r²SCAN run on tetragonal In1 Ir1 Pd1 Sc1 in I4̄m2, No. 119 finished: atomic volume = 16.9 A^3/atom
PET-OMat-S (machine-learned potential) run on monoclinic Ag3 Ba2 In1 in Cm, No. 8 finished: compression modulus = 29 GPa
LDA run on orthorhombic Al1 Cd1 In1 O4 in Imma, No. 74 (remark: doubtful: it includes the strain energy of another functional's geometry) finished: heat of formation = -2.16 eV/atom
r²SCAN run on orthorhombic Ni4 Sc1 Sr2 Y1 Zn2 in C222, No. 21, with the lattice vectors of Sr₂YScPt₄Zn₂ finished: wavenumber of the lowest-lying optical phonon at the Brillouin zone centre (negative if imaginary) = 28.34 cm-1
r²SCAN run on monoclinic Hg2 Mg1 S6 Zn3 in Cm, No. 8 finished: hole effective mass (harmonic mean over directions) = 0.456 mₑ
r²SCAN run on WMoSiGe3 in Cm, +0.5% uniaxial strain along [100] finished: lattice constant a = 8.781 Å, b = 3.288 Å, length of lattice vector c = 6.593 Å, density ρ = 9.915 g/cm^3, avg. NN distance r_NN = 2.638 Å, shortest Ge nearest-neighbour distance = 2.617 Å
r²SCAN run on cubic Co3 Ni1 Si8 in Pm3̄m, No. 221 finished: electronic density of states near the Fermi level (within about 0.4 eV) = 0.277 states/eV per atom
PBEsol run on rhombohedral Cl6 Pb2 Rb1 Tl1 in R3, No. 146 finished: lattice constant a = 7.750 Å, length of lattice vector c = 19.20 Å, density ρ = 4.573 g/cm^3, avg. NN distance r_NN = 2.916 Å
PBEsol run on triclinic Au2 H1 P1 S4 in P1, No. 1, under biaxial strain of +3% in the (001) plane, other dimensions fixed finished: strain energy per atom = 2.271 meV/atom, average in-plane stress (tensile positive) = 0.443 GPa
rVV10 run on monoclinic Pt2 S2 Se1 Te1 in Pm, No. 6 finished: electronic density of states near the Fermi level (within about 0.4 eV) = 0.284 states/eV per atom
LDA run on B20 cobalt monogermanide in P2₁3, No. 198 finished: atomic volume = 11.6 A^3/atom
r²SCAN run on orthorhombic Cd1 O2 Rb2 in Ibam, No. 72, with the lattice vectors of Rb₂ZnO₂ finished: calculated bandgap = 2.33 eV
SevenNet-l3i5 (machine-learned potential) run on HfTiNbC3 in I4mm (remark: without LO-TO splitting) finished: highest optical phonon frequency at Γ = 710 cm-1
HSEsol run on hexagonal Cu2 Hf1 in P6/mmm, No. 191, (0001) in-plane biaxial strain of +0.75% finished: atomic volume = 14.8 A^3/atom
PBEsol run on Pb5S4Se in C2/m (remark: doubtful) finished: average κ_L at 300 K = 1.573 W m⁻¹ K⁻¹, orientation-averaged phonon thermal conductivity at 300 K for isotopically pure material = 1.574 W m⁻¹ K⁻¹
LDA run on rhombohedral S1 Te1 W1 in R3m, No. 160, 4.5 GPa finished: atomic volume = 19.1 A^3/atom
r²SCAN run on rhombohedral Ca3 Ga2 Mg6 Sr1 in R3m, No. 160 finished: lattice constant a = 6.067 Å, length of lattice vector c = 29.86 Å, density ρ = 2.581 g/cm^3, avg. NN distance r_NN = 3.185 Å
PBEsol run on orthorhombic As1 Bi1 K2 Na4 in Pmm2, No. 25 finished: atomic volume = 32.3 A^3/atom
PBEsol run on tetragonal Cd4 Cs1 P3 in P4/mmm, No. 123 finished: atomic volume = 25.2 A^3/atom
PBEsol run on monoclinic B1 Ga1 P4 Sc2 in Pm, No. 6 finished: compression modulus = 85 GPa
CAM-B3LYP+SOC run on tetragonal Ag2 K1 P1 Te4 in I4̄2m, No. 121 (remark: doubtful) finished: calculated bandgap = 3.73 eV
PBEsol run on Ag2Ge4Sb5As in Cm finished: electronic density of states near the Fermi level (within about 0.4 eV) = 0.213 states/eV per atom, shear modulus (VRH average) = 19.28 GPa, Hill-averaged Young's modulus = 51.67 GPa, VRH Poisson's ratio = 0.340, longitudinal wave speed c_L in a polycrystal = 3.699 km s⁻¹, polycrystalline shear wave velocity = 1.823 km s⁻¹
PBEsol+D3 run on monoclinic In1 K1 O6 Si2 in C2/c, No. 15 finished: electron band mass = 0.44 mₑ
HSE06 run on MgAg2Al2 in C2/m, +3.6% biaxial strain in the (001) plane (remark: without LO-TO splitting) finished: highest optical phonon frequency at Γ = 279 cm-1
r²SCAN run on rhombohedral Cd1 Hg1 S1 Te1 in R3m, No. 160, (101̄0) in-plane biaxial strain of -3.6% finished: lattice constant a = 4.507 Å, length of lattice vector c = 41.62 Å, density ρ = 6.703 g/cm^3, avg. NN distance r_NN = 2.613 Å, shortest Hg nearest-neighbour distance = 2.605 Å, maximum distance from Hg to its first-shell neighbors = 2.815 Å
rMS-RPBEl run on tetragonal Ir1 La1 Sn3 in I4mm, No. 107 finished: atomic volume = 25.1 A^3/atom
PBEsol run on cubic Ag3 Te4 V1 in P4̄3m, No. 215, (110) in-plane biaxial strain of +1% (remark: without LO-TO splitting) finished: highest optical phonon frequency at Γ = 258 cm-1
r²SCAN run on hexagonal Mo1 N4 W1 Zn2 in P6̄m2, No. 187 finished: calculated bandgap = 0.44 eV
optPBE-vdW run on YSeCl in Pmmn finished: maximum zone-centre phonon frequency ω_max of the modelled cell = 252.8 cm-1
PBEsol on HSE06 bands with spin–orbit coupling run on rocksalt magnesium telluride, (001) in-plane biaxial strain of +0.5% finished: direction-averaged μ_e at 300 K = 205.7 cm² V⁻¹ s⁻¹, mean μ_e in the strained plane at 300 K = 224.8 cm² V⁻¹ s⁻¹, μ_n (300 K, normal to strain plane) = 167.3 cm² V⁻¹ s⁻¹, p-type carrier mobility at 300 K (orientational average) = 33.63 cm² V⁻¹ s⁻¹, average hole mobility in the strained plane at 300 K = 34.18 cm² V⁻¹ s⁻¹, p-type carrier mobility at 300 K, perpendicular to the plane of applied strain = 32.52 cm² V⁻¹ s⁻¹
HSE06+D3(BJ) run on Zr2SSe2Te in Pm, +2.4% uniaxial strain along [001] finished: calculated bandgap = 0.15 eV
r²SCAN run on monoclinic Hf1 Mg2 O4 in C2/m, No. 12 finished: calculated minimum direct band gap = 4.422 eV